BaCdS2 [#62] / r²SCAN+rVV10 / shear modulus 23 GPa / Young's modulus (Y) 60 GPa
K2Mn2Si3O9 [Pc] / r²SCAN / shear modulus 31 GPa / Young's modulus (Y) 79 GPa
HfSi2 [P6422] / r²SCAN / shear modulus 112 GPa / Young's modulus (Y) 267 GPa
Cd3MnTe4 [#25] / r²SCAN / shear modulus 14 GPa / Young's modulus (Y) 37 GPa
Hf5AuSn3 [#193], no spin / r²SCAN / shear modulus 62.9 GPa / Young's modulus (Y) 162 GPa
TiCoNi2 [#38] / r²SCAN / shear modulus 99 GPa / Young's modulus (Y) 255 GPa
orthorhombic barium silicide / r²SCAN+rVV10 / shear modulus 22 GPa / Young's modulus (Y) 55 GPa
TbPtCdIn4 [P4/mmm] / r²SCAN / shear modulus 39.6 GPa / Young's modulus (Y) 102 GPa
Ti2O(PO4)2·2H2O [#2] / r²SCAN+rVV10 / shear modulus 29 GPa / Young's modulus (Y) 70 GPa
Pd3CuH2 [Cmmm] / r²SCAN / shear modulus 48 GPa / Young's modulus (Y) 132 GPa
Ti2MoGe2 [#127] / r²SCAN / shear modulus 90 GPa / Young's modulus (Y) 230 GPa
Rb6AlSb3 [#11] / r²SCAN / shear modulus 7 GPa / Young's modulus (Y) 19 GPa